Calculated properties

[transition-state theory on RPBE with PBEsol's prefactor] isolated Rh adatom at the A-type step (square microfacet) of Pt(111) (remark: the same calculation in r2SCAN+rVV10 missed its lab check on barriers; functionals disagree on its spin): rate per path of descending the step by a hop (25 °C) = 13000 s⁻¹, rate per path of descending the step by a hop (100 °C) = 590000 s⁻¹, rate per path of descending the step by a hop (250 °C) = 4.6e+07 s⁻¹, rate per path of descending the step by a hop (400 °C) = 5.2e+08 s⁻¹
[r²SCAN ΔSCF on HSE06 geometries] SiO2 on Si3N4, Si atom (bonded to 1 O at 1.62 Å and 3 N at 1.72 to 1.79 Å; bonded to the added O; 3.1 Å into the amorphous Si3N4 from the interface) at interstitial O (charge 0; 2.4 Å into the amorphous Si3N4 from the interface) in a stack (remark: atoms' shifts narrowly missed their lab check; one small model of the interface; atoms move off their sites; the frozen core made Si's shifts 12% too large in test molecules): core-level Si 2p binding-energy shift (relative to the mean line inside the amorphous Si3N4 without the defect) = 0.60 eV
[r²SCAN+rVV10] dimerized Si(100) (2×1) fully covered by NH₂/H pairs, one per dimer, with the NH₂ groups in line along one side of the row, surface N atom (bonded to 2 H and Si, and to Si of the adsorbate; donating an H bond to I, donating an H bond to N; level with the adsorbate-free surface's top heavy atom) beside reacted SiH2I2 (split into H2ISi (on N) and I (with no bond to the surface)), areal coverage of 0.85 per square nanometer (remark: other products may be lower): bond length N-H = 1.05 Å, bond length N-Si = 1.89 Å, bond length N-Si (to the adsorbate) = 1.81 Å, hydrogen-bond length from H to its acceptor (donated to N) = 1.92 Å, hydrogen-bond length from H to its acceptor (donated to I) = 2.43 Å
[optB88-vdW//rev-vdW-DF2] TiBr4 adsorbed on Al-terminated γ-TiAl(110) precovered with 3.7 CH3CH(CH2)CH3 per nm², cell cross-section 1.37 nm^2 (remark: may include a further rebuilding of the surface; a rough estimate, and no saddle): energy to press the molecule through the layer, relative to the gas = 0.77 eV
[r²SCAN molecular dynamics] α-Al₂O₃(0001), clean to start with, with oxygen replaced by 2 fluorine atoms at 7.3 per nm², recoil ejection of AlF from the surface, outward-normal kick to the whole AlF group incl. shared ligands, 2 Al-O, 3 Al-F and 1 F-Al bonds to the surface, Al 1.30 Å below the highest atom, 1.37 nm² cell, 0 K, one trajectory, 8.921 eV recoil, departing fragment = kicked atoms plus ligands that stayed on them, minus any that broke away (remark: may be off, as the trajectory didn't conserve energy well): magnetic moment within the departing fragment's atomic spheres (at 8.88 fs) = 0.00 μB, magnetic moment within the departing fragment's atomic spheres (at 19.06 fs) = 0.00 μB, magnetic moment within the departing fragment's atomic spheres (at 31.86 fs) = 0.00 μB, magnetic moment within the departing fragment's atomic spheres (at 47.88 fs) = 0.00 μB, magnetic moment within the departing fragment's atomic spheres (at 64.65 fs) = 0.00 μB, magnetic moment within the departing fragment's atomic spheres (at 84.25 fs) = 0.00 μB
[HSE06 on r²SCAN+rVV10 geometries] GaN in the flat-layer P6_3/mmc-type hexagonal structure (planarity imposed), with Ca on 16.7% and Si on 16.7% of cation sites, epitaxial constraint: wurtzite-phase (0001), biaxial strain 0%, single quasirandom configuration, Ga₃₂Ca₈Si₈N₄₈ (remark: not checked against measurements): energy relative to the wurtzite film = 507.9 meV per formula unit
[LAK on r²SCAN geometries] amorphous In-Ga-Zn oxide (In:Ga:Zn = 1:1:4), H atom (neighbours Zn at 1.71 Å (which has 3 O), Zn at 1.75 Å (3 O), In at 2.30 Å (2 O); nearest O at 2.82 and 2.95 Å) at an O vacancy holding one H (charge 0; as H on metal; the missing O was bonded to 1 In and 2 Zn; nearest metals Zn at 1.8 Å, Zn at 1.9 Å, In at 2.5 Å, Zn at 2.8 Å and In at 3.0 Å) (remark: a learned potential made the glass; this form is never the stable one in HSE06): net s spin on the atom (in its PAW sphere) = 0.023 electrons
[HISS] V_O + 2 F near the a-HfO₂/a-SiO₂ interface, d_int = 5.5 Å (in a-HfO₂, from interface #1) (remark: one site in one model; not checked against measurements): binding energy (positive if bound) relative to 2 free F atoms (charge 0 before and after) = 12.52 eV, binding energy (positive if bound) relative to 2 free F atoms (Fermi level at the CBM of amorphous HfO2) = 12.52 eV
[optB88-vdW//rev-vdW-DF2] Zn(C2H5)2 adsorbed on W(110) (remark: the same calculation in rev-vdW-DF2 missed its lab check on binding energies; some starts fell apart, so it may be short-lived): harmonic free energy of adsorption at 10 Pa (200 °C) = -0.52 eV, harmonic free energy of adsorption at 10 Pa (300 °C) = -0.26 eV, harmonic free energy of adsorption at 10 Pa (400 °C) = 0.00 eV
[LDA] SrZrO₃ perovskite with 2 In on Zr sites and 1 oxygen vacancy per 8 f.u., unstressed, most stable arrangement identified, Pm space group, pseudo-cubic notation with a ≤ b ≤ c (remark: the same calculation in PBEsol on the r2SCAN+rVV10 structure missed its lab check): optical permittivity along a = 4.45, optical permittivity along b = 4.64, optical permittivity along c = 4.64
[rev-vdW-DF2] Ru(Me-amd)2(CO)2 adsorbed on Ru(0001) precovered with 5.0 H per nm², 1.59 nm² cell, Me-amd: N,N'-dimethylacetamidinate (remark: this method missed its lab check on clean surfaces; the search may have missed a lower arrangement of the layer): adsorption energy (negative if bound) = -4.52 eV, change in adsorption energy from the clean surface (positive if weaker) = 0.20 eV
[PBEsol on HSE06 geometries] wurtzite AlN (P6₃mc), Ge–Hf defect pair (Ge_Al–Hf_Al), spin-1/2 center with charge -1, near-Cs symmetry: net spin on all the Al atoms = 0.20 electrons, net spin on all the Ge atoms = 0.17 electrons, net spin on all the Hf atoms = 0.34 electrons, net spin on all the N atoms = 0.30 electrons
[HSE06] β-Ga₂O₃ (C2/m), Be–Li defect pair (Be_Ga–Li_Ga), most stable geometry for each charge state (remark: not checked against measurements): transition level above valence band (-1/-2) = 1.88 eV, pressure coefficient of the transition level's height above the valence band (-1/-2) = -19 meV/GPa, pressure coefficient of the transition level's depth below the conduction band (-1/-2) = 65 meV/GPa
[rev-vdW-DF2] Ni(CH₂CHCH₂) on Al-terminated NiAl(100): shortest bond from adsorbate Ni to surface Al = 2.32 Å, shortest bond from adsorbate Ni to surface Ni = 2.60 Å, shortest bond from adsorbate C to surface Al = 2.33 Å, longest Ni-C bond length within the adsorbate = 2.15 Å, longest C-H bond length within the adsorbate = 1.11 Å, C-C bond length within the adsorbate = 1.45 Å
[r²SCAN] La_i in amorphous MgAl₂O₄, +3 charge state, average over supercells (remark: a learned potential made the glass): Bader charge of La (at the transition state of migration) = 2.09 e, net spin moment (at the transition state of migration) = 0.0 μB, distance from La to its nearest atom (at the transition state of migration) = 2.22 Å, strain energy of the glass (at the transition state of migration) = 7.66 eV
[r²SCAN+rVV10] β-Si₃N₄(0001) covered with OH (6.0 nm⁻²) and NH (6.0 nm⁻²), band of the Si-O stretch of OH bonded to Si (mixed with the antisymmetric Si-N stretch of NH bonded to two Si; one mode per cell) at the reacting site after the step O-H* + HfCl4 → O-HfCl3* + HCl, supercell cross-section 1.5 nm² (remark: not checked against measurements; the product may have lower forms): infrared intensity (per cell, field normal to the surface) = 25 km/mol